{"formula": "ordered Na₀.₅Li₀.₅S", "sg": "I-4m2", "xc": "PBEsol", "calculated VBM–CBM gap [eV]": 1.40}
{"formula": "MoCo3Si5", "sg": "I-4m2", "case": "Ir substituting for Co (next to 8 Si), 1 in 12", "xc": "HSE06", "D(E) averaged from about 0.4 eV below to about 0.4 eV above EF [states/eV per atom]": 0.181}
{"formula": "Cs₂SnCl₄Br₂", "sg": "I4/mmm", "case": "Te_Cl, 1 in every 16 substituted", "xc": "r²SCAN", "substitution energy E_sub [eV]": 2.85}
{"formula": "RhAsS", "sg": "P2₁3", "case": "(001)-oriented surface, 11.5 Å thick film", "xc": "r2SCAN+D3(BJ)", "CBM depth below vacuum [eV]": 4.75}
{"formula": "Rb2CaCl2I2", "sg": "I4/mmm", "xc": "DD-r2SCANH", "calculated widest band gap in the vicinity of the Fermi level [eV]": 6.864, "calculated energy gap between occupied and unoccupied states [eV]": 6.864}
{"formula": "CdPo", "sg": "F-43m", "case": "(110)-oriented surface, 7.1 Å thick film", "xc": "r2SCAN+D3(BJ)", "remark": "doubtful: it includes the strain energy of another functional's geometry", "specific surface energy [J/m²]": 0.32}
{"formula": "Pd₃AuBi₂Sb₆", "sg": "R-3", "case": "V_Bi[0], 48-atom cell, μi = μi(pure element)", "xc": "optB88-vdW", "remark": "doubtful: it includes the strain energy of another functional's geometry", "formation enthalpy [eV]": 0.58}
{"formula": "Li2TeI6", "sg": "R-3", "xc": "rVV10", "second-order elastic constant C13 [GPa]": 10.04, "second-order elastic constant C33 [GPa]": 25.86, "second-order elastic constant C44 [GPa]": 7.39, "Poisson's ratio from the Hill-averaged bulk and shear moduli": 0.275}
{"formula": "Ge₇S₂Se₃Te₂", "sg": "Cm", "case": "Fᵢ[0], 42-atom cell, μi = μi(pure element)", "xc": "GAM", "remark": "doubtful: it includes the strain energy of another functional's geometry", "formation enthalpy [eV]": -1.86}
{"formula": "KNbO3", "sg": "Amm2", "xc": "HSEsol", "calculated widest band gap in the vicinity of the Fermi level [eV]": 3.350, "calculated energy gap between occupied and unoccupied states [eV]": 3.350}
{"formula": "Y6TaO12", "sg": "R-3", "xc": "MACE-MPA-0 (machine-learned potential)", "bulk modulus B [GPa]": 143}
{"formula": "Ba2CaF6", "sg": "Immm", "xc": "PET-MAD-S 1.6 (machine-learned potential)", "remark": "without LO-TO splitting", "highest phonon wavenumber at q = 0 (without LO–TO splitting) [1/cm]": 334}
{"formula": "Mo₃Cr₄", "sg": "I4/mmm", "case": "(110)-oriented surface, 6.3 Å thick film", "xc": "PBEsol", "calculated VBM–CBM gap [eV]": 0.00}
{"formula": "Co₄PdPt₄Ni₄", "sg": "I4/m", "xc": "r²SCAN", "net magnetization [Bohr magnetons per atom]": 0.99}
{"formula": "YMoN₃", "sg": "P2₁/m", "case": "(110)-oriented surface, 8.9 Å thick film", "xc": "LDA", "IP [eV]": 5.77}
{"formula": "Nb₂W₂S₇Te", "sg": "P3m1", "xc": "r2SCAN+D3(BJ)", "formation energy from the elements [eV atom⁻¹]": -0.99}